Simulation summary

With HISS, we obtain for the P-vacancy pair (P_Si–V_Si) in alpha-quartz SiO2 (P3_221) (net spin 1 μB at charge 0 and 0 μB at charge -1, in a metastable form at charge 0) (remark: such values missed their lab check) a vertical photoluminescence energy for electron capture at charge 0 of 4.35 eV, a Franck-Condon photoionization energy for electron release from charge -1 of 7.86 eV, a vertical photoluminescence energy for hole capture at charge -1 of 1.12 eV and a vertical absorption energy for exciting a valence band electron to the defect at charge 0 of 4.63 eV.
Calculations on C on O's site next to a vacancy of O in monoclinic HfO2 (P21/c) (on the O site with 4 Hf neighbours at a mean 2.20 Å and the O site with 3 Hf neighbours at a mean 2.08 Å, net spin 0 μB at charge +2 and 1 μB at charge +1, in a metastable form at charge +1) with HISS (remark: it has rearranged away from the named sites; one charge is never the lowest (negative U); the host also self-traps holes; such values missed their lab check) yield a vertical photoluminescence energy for hole capture at charge +1 of 3.61 eV and a vertical absorption energy for exciting a valence band electron to the defect at charge +2 of 6.37 eV.